DFT results

a-InGaZnO₄ at a low density of 5.53 g/cm³, random O atom, no defects by LAK with a full core hole on r2SCAN geometries (remark: such values missed their lab check; a learned potential made the glass) => 1σ spread of the O K-edge absorption centroid over 32 sites 0.18 eV, centroid of the O K-edge X-ray absorption spectrum from 528 to 548 eV, broadened by 1 eV, aligned to the experimental peak of ZnO and averaged over the 4 O sites coordinated by 2 In and 1 Ga 538.45 eV, E_centroid (O K-edge XAS, 528–548 eV, 1 eV broadening, calibrated to expt. ZnO peak, avg. of the 3 sites bonded to 2 In + 1 Ga + 1 Zn) 538.37 eV, centroid of the O K-edge X-ray absorption spectrum from 528 to 548 eV, broadened by 1 eV, aligned to the experimental peak of ZnO and averaged over the 3 O sites coordinated by 2 In and 2 Zn 538.26 eV, E_centroid (O K-edge XAS, 528–548 eV, 1 eV broadening, calibrated to expt. ZnO peak, avg. of the 8 sites bonded to 1 In + 1 Ga + 1 Zn) 538.51 eV, E_centroid (O K-edge XAS, 528–548 eV, 1 eV broadening, calibrated to expt. ZnO peak, avg. of the 3 sites bonded to 1 In + 1 Ga + 2 Zn) 538.63 eV